crystal, space group, case, method, remark, result
isomerization of the cyclic adsorbate cyclo[CCCHCCH(O)CH]* to ring-opened CHCCCHCCHO* on Ir(100), -, -, harmonic transition-state theory on optB88-vdW//rev-vdW-DF2, the same calculation in rev-vdW-DF2 missed its lab check on barriers, base-10 logarithm of the forward reaction rate constant in s⁻¹ at 200 °C 7.6; base-10 logarithm of the forward reaction rate constant in s⁻¹ at 300 °C 8.7; base-10 logarithm of the forward reaction rate constant in s⁻¹ at 400 °C 9.5; log10(k_rev/s⁻¹) at 300 °C -7.8
vacuum-separated Hf0.5Zr0.5O2 (001) slab containing 6 cation planes and constructed from the antipolar orthorhombic structure (space group Pbca), -, "indexed on a 10.0 × 5.2 × 5.1 Å cell, Hf and Zr in alternate planes, bare, 2 Gd for Hf and 1 O vacancy per 53 Å² cell, dopants in the outermost cation layer", r2SCAN+rVV10, not checked against measurements; includes a lasting rearrangement of the host, energy to dissolve cubic bixbyite Gd2O3 in the host and precipitate monoclinic HfO2 -0.444 eV per Gd; doping-induced change in the vacuum level difference (dopant-side surface minus opposite surface) -0.18 eV
V_O near the orthorhombic Hf0.5Zr0.5O2(100)/amorphous Al2O3 interface, -, "2.3 Å into the amorphous Al2O3 from interface 1, at a site bonded to 3 Al, Fermi level at the VBM of orthorhombic Hf0.5Zr0.5O2, against O2 molecules", r2SCAN meta-GGA, one site in one model; not checked against measurements, E_f (q = +1) 3.92 eV; E_f (q = 0) 6.82 eV
the reaction SiH3CH3* → SiH2CH3* + H* on Ni/Si-terminated NiSi(111) precovered with 1.9 (EtCp) per nm², -, 1.54 nm² cell, optB88-vdW//rev-vdW-DF2, the same calculation in rev-vdW-DF2 missed its lab check on clean surfaces' barriers; no saddle was found on the path; it binds differently on the clean surface; the clean surface's cell may differ in width, "ΔE_max of the proposed path (covered − clean surface, gas-phase reference) -0.18 eV"
Hf(NEtMe)4 adsorbed on bare Ta(110), -, "coverage 0.81 per nm², intact", r2SCAN+rVV10 in VASP, this method missed its lab check, "electronic adsorption energy ΔE_ads, exothermic negative -3.49 eV"
TiSi, "Pnma, no. 62", "germanium-on-silicon substitution, element-rich limits at μ_i = μ_i(pure element) or where a vacancy formation energy reaches zero, other compounds neglected", PBEsol on r2SCAN geometries, not checked against measurements, "defect formation energy of dissolved Ge, Ti-rich chemical potentials, bulk Ge reference -1.31 eV; defect formation energy of dissolved Ge, Si-rich chemical potentials, bulk Ge reference 0.40 eV"
"hydroxylated bixbyite In2O3(111), with 3.4 bridging OH per nm²", -, "reaction O-H* + (O)2InMe* → (O)3In* + CH4 (later ligand exchange; following O-H* + InMe3 → O-InMe2* + CH4 and then O-H* + O-InMe2* → (O)2InMe* + CH4; the grafted In is bonded to three O of the surface), 1.78 nm² cell", r2SCAN+rVV10, not checked against measurements, reaction energy to separated products at the most favorable site found 2.74 eV
O interstitial in amorphous Ga-Zn-O (Ga:Zn = 1:2), -, "Fermi energy at E_C, chemical potential set by ½O2", r2SCAN meta-GGA, "a learned potential made the glass; not checked against measurements, and a related check on crystals missed", standard deviation of the defect formation energy across sites (q = 0) 0.26 eV; standard deviation of the defect formation energy across sites (q = -2) 0.25 eV
gaseous Hthd, -, "name: 2,2,6,6-tetramethyl-3,5-heptanedione (enol)", binary-encounter-Bethe (BEB) theory on G0W0 levels//ωB97X-D3(BJ), not checked against measurements, electron energy at the peak of the ionisation cross section 77 eV
the gas-phase reaction Li(iPr-amd) + H2O → Li(OH) + HiPr-amd, -, "iPr-amd: N,N'-diisopropylacetamidinato", PBE0-D3(BJ), not checked against measurements, reaction entropy at 298 K and 1 bar 19 J/(mol K)
inward diffusion of H at the Ni-terminated δ-Ni2Si(100) surface, -, "axes b < a < c, the most weakly bound atom of an adsorbed layer of 9.6 H atoms/nm² (5 per cell), with the others left on the surface, from its most stable site up to 2.15 Å deep to that 2.15 to 4.3 Å deep", rev-vdW-DF2, "not checked against measurements; not the effective barrier, as the route passes a lower minimum that would trap the atom", E_TS − E_IS without zero-point energy 0.60 eV
amorphous gallium zinc oxide with an atomic Ga:Zn ratio of 1:1, -, "O atom (neighbours Ga at 1.90 Å (which has 4 O), Zn at 1.99 Å (4 O), Zn at 2.15 Å (5 O), Zn at 2.21 Å (4 O); 2.55 Å from the defect) at an O vacancy (charge 0; the missing O was bonded to 2 Ga and 1 Zn; nearest metals Zn at 1.5 Å, Ga at 1.6 Å, Ga at 2.5 Å, Zn at 3.0 Å and Ga at 3.3 Å)", LAK with a full core hole on r2SCAN geometries, such values missed their lab check; a learned potential made the glass, shift in the O K-edge absorption threshold with respect to the same atom without the defect -0.11 eV; O K-edge absorption centroid shift relative to the same atom without the defect -0.46 eV
2H-AlN, -, "aluminum vacancy next to a magnesium-on-aluminum substitution, charge -1, spin 3/2, about Cs symmetry, nucleus: Al with 4 N at 1.86 to 1.89 Å, 5.01 Å from the atom with the most spin, mean of 2 alike", HSE06 hybrid DFT, the isotropic part lacks core polarization, aluminum-27 A-tensor principal value closest to zero -8.47 MHz; principal ²⁷Al hyperfine coupling of second-largest magnitude -9.47 MHz; largest-magnitude principal component of A(²⁷Al) -9.62 MHz
bare β-Ga2O3(010), -, "ligand transfer O* + NbF5 → O-NbF4* + F*, which hands F to a top Ga atom (originally bonded to 3 O), 1.37 nm² cell", HSE06-D3(BJ)//r2SCAN+rVV10, "not checked against measurements; a higher saddle may lie on the way; includes a rearrangement of the surface; the saddle may be that of another motion; the surface is metastable, as it has a lower form", energy barrier for the back reaction 1.11 eV
α-cristobalite SiO2(101) with a single-silanol density of 4.9 nm⁻², -, "reaction O-SiHCl2* + H2O → O-SiCl2(OH)* + H2 (co-reactant's ligand exchange; following O-H* + SiHCl3 → O-SiHCl2* + HCl; the grafted Si is bonded to one O of the surface), simulation cell of area 1.63 nm²", HSE06-D3(BJ)//r2SCAN+rVV10, -, "theoretical initial band gap E_g of the thin slab with its surface states 7.79 eV; highest occupied level of the slab relative to the vacuum level before the reaction -9.00 eV; E_LUMO of the slab vs. vacuum (before the step) -1.21 eV; theoretical band gap E_g of the thin slab with surface states at the transition-state geometry 6.50 eV; theoretical band gap of the thin slab after the reaction step (surface states included, any gas-phase product removed) 7.52 eV; vacuum-aligned highest occupied eigenvalue of the slab in the final state without any gas-phase product -9.11 eV"
"(Li, Ti)-codoped w-AlN with Li on 8.33% and Ti on 16.7% of cation sites", -, "stress-free, single Al36Ti8Li4N48 special quasirandom structure, collective polarization reversal through the hexagonal-BN-like intermediate", DFT (PBEsol), not checked against measurements, "switching barrier E_b 63.8 meV per formula unit; energy of the switched state referenced to the as-built state, dopants staying on the same sites -2.3 meV per formula unit; spontaneous polarization P_s (half the switched charge along c) 127.2 μC/cm2"